trigonal Zn2MgSeTe2 [P3m1] (uniaxially strained by +1.2% along [0001]) was studied in DFT-LDA, where its energy relative to the unstrained cell equals 0.900 meV/atom and its uniaxial stress, positive in tension equals 0.959 GPa.
Within HSE06 hybrid DFT, monoclinic Cu2AgFrSe2 [C2/m] (biaxial ε∥ = +2%, (010) plane) is found to have a calculated smallest direct gap of 2.667 eV.
Within MACE-MPA-0 (machine-learned potential), tetragonal SnPb2SrO [P4/mmm] is found to have a shear modulus (Hill average) of 22.03 GPa, a Young's modulus (Hill average) of 58.11 GPa, a highest zone-centre vibration of the computed cell of 304.7 cm⁻¹, a Poisson's ratio (Hill average) of 0.319, a longitudinal speed of sound in a polycrystal of 3.185 km/s and a transverse speed of sound in a polycrystal of 1.642 km/s.
Within r2SCAN meta-GGA, orthorhombic Al3GaInP5 [Imm2] is found to have a hole mass (harmonic mean over directions) of 0.321 m_e.